A 2D sheet of BiSb₃Te₆ was studied in DFT-LDA, where its ionization potential equals 5.38 eV. A 2D sheet of In₆Se₅S (+2% uniaxial strain along a shortest lattice vector, other dimensions held) was studied in PBE+D3(BJ) (remark: doubtful), where its ionization potential equals 5.75 eV. Within DFT (PBEsol), a 2D sheet of Sn₅CdO₆ (remark: doubtful) is found to have an ionization potential of 5.23 eV. A sheet of Pt4SeS7 (+2% biaxial strain in its plane) was studied in DFT (PBE) (remark: doubtful), where its ionization potential equals 6.30 eV. Within HSE06 hybrid DFT, a 2D sheet of TiHf₂S₃Se₃ is found to have an ionization potential of 6.11 eV. A 2D sheet of InSbTe₃ (+1.6% biaxial strain in its plane) was studied in DFT (PBE) (remark: doubtful), where its ionization potential equals 5.30 eV. A sheet of CdI2 (-1% biaxial strain in its plane) was studied in DFT (PBE), where its ionization potential equals 6.34 eV. Within HSE06@PBE, a 2D sheet of SnPbS₂ (+0.75% biaxial strain in its plane) (remark: doubtful) is found to have an ionization potential of 5.15 eV. Within DFT (PBEsol), a 2D sheet of silver monobromide (AgBr) is found to have an ionization potential of 6.32 eV. A 2D sheet of MoWO₆ (-1.5% biaxial strain in its plane) was studied in PBEsol+U (remark: doubtful), where its ionization potential equals 7.85 eV. A 2D sheet of PtSnS₄ was studied in DFT (PBEsol), where its ionization potential equals 6.07 eV. A 2D sheet of GaIn₃S₄ (-0.5% biaxial strain in its plane) was studied in DFT (PBE) (remark: doubtful), where its ionization potential equals 6.43 eV. Within HSE06@PBE, a 2D sheet of NbTaSe₂S₂I₄ (+0.75% uniaxial strain in its plane, at right angles to a shortest lattice vector) is found to have an ionization potential of 5.38 eV. A 2D sheet of ZrSSe was studied in HSE06 hybrid DFT, where its ionization potential equals 6.26 eV. A 2D sheet of gallium monoselenide (GaSe) was studied in r2SCAN+D3(BJ), where its ionization potential equals 6.09 eV. Within WC, a 2D sheet of GeBiSbTe₄ (remark: doubtful) is found to have an ionization potential of 5.25 eV.